Simulation summary

SnHf2, (001) film, thickness t ≈ 14 Å by r²SCAN -> E_vac − EF 3.91 eV
Ag3TeS3 (No. 11), (001) slab, 8.1 Å slab by HSEsol -> E_vac − EF 5.35 eV
CoPt2Ni3 (Cm), (010) surface, 5.3 Å film by r²SCAN (remark: doubtful: the cells may differ in a second way, such as a distortion that only some of them made, so their differences needn't come from the stated change) -> E_vac − EF 4.80 eV
AuV5 (No. 65), (100) slab, 4.4 Å slab by r²SCAN+SOC -> E_vac − EF 4.53 eV
PtZr2Mg (No. 99), (110) slab, 9.4 Å slab by r²SCAN+SOC -> E_vac − EF 3.84 eV
IrRuTaMg (No. 216), (110) slab, 15.4 Å slab by HISS -> E_vac − EF 4.44 eV
Hf2Ge (I4/mcm), (101) surface, 10.2 Å film by MS-B86bl -> E_vac − EF 3.38 eV
CSi7 (No. 12), (100) slab, 3.7 Å slab by vdW-DF-cx -> E_vac − EF 4.61 eV
Al6OsReU4 (No. 164), (10-10) slab, 13.6 Å slab by SOGGA -> E_vac − EF 3.70 eV
HfZr2Rh3, (001) film, about 15 Å thick (on the ordered crystal's own axes), with Co for the outermost Rh by HSE -> E_vac − EF 3.92 eV
Pd2PtY3Mg3 (No. 189), (10-10) slab, 6.3 Å slab by r²SCAN -> E_vac − EF 3.14 eV
Mo2Ti3 (No. 166), (0001) slab, 18.3 Å slab by r²SCAN+SOC -> E_vac − EF 3.70 eV